Simulation summary

Task: estimate the r2SCAN result for the nearest metal to an H on metal at an O vacancy holding one H (charge -1; with two electrons trapped on metals) in InGaZnO$_4$ with an amorphous structure (remark: such values missed their lab check; a learned potential made the glass; most sites may ionize in a larger cell; some sites include a lasting rearrangement of the glass; most sites are probably less stable than at charge +1).
Answer: mean absolute ⁷¹Ga NQCC (C_Q) across 18 sites where that atom is Ga 21.2 MHz, smallest magnitude of the ⁷¹Ga quadrupole coupling constant C_Q over 18 sites where the metal is Ga 7.9 MHz, max abs(C_Q) of ⁷¹Ga for 18 sites with Ga as that atom 34.1 MHz, 1σ spread of the ⁷¹Ga NQCC (C_Q, absolute value) across 18 Ga-occupied sites 7.2 MHz, size of the quadrupole coupling C_Q of ⁷¹Ga (mean over the 11 sites where it's bonded to 3 O and 1 H) 20.4 MHz and size of the quadrupole coupling C_Q of ⁷¹Ga (mean over the 6 sites where it's bonded to 4 O and 1 H) 23.2 MHz